Calculated properties

- amorphous InGaZnO4, Zn atom (bonded to 4 O; 4.00 Å from the defect) at an O vacancy (charge 0; the missing O was bonded to 1 In and 2 Ga; nearest metals Ga at 1.9 Å, In at 2.2 Å, Ga at 3.0 Å, In at 3.0 Å and Zn at 3.5 Å): DFT-r2SCAN (remark: not checked against measurements; a learned potential made the glass; includes a lasting rearrangement of the glass; with the core hole its sign may differ) initial-state ΔBE(Zn 1s) vs. the Zn mean in the defect-free film 0.28 eV, defect-induced initial-state shift in the Zn 1s binding energy of the same atom 0.07 eV
- amorphous ternary oxide containing indium and zinc in a mole ratio of 1 to 3, Zn atom (bonded to 4 O; to 5 O without the defect; 2.45 Å from the defect) at an O vacancy (charge +2; the missing O was bonded to 2 In and 2 Zn; nearest metals Zn at 1.8 Å, Zn at 2.4 Å, In at 2.6 Å, Zn at 2.6 Å and In at 2.7 Å): DFT-r2SCAN (remark: not checked against measurements; a learned potential made the glass; without the cell's charged background, about 0.2 eV higher per unit of positive charge; with the core hole its sign may differ) initial-state ΔBE(Zn 1s) vs. the Zn mean in the defect-free film 0.65 eV, defect-induced initial-state shift in the Zn 1s binding energy of the same atom 0.46 eV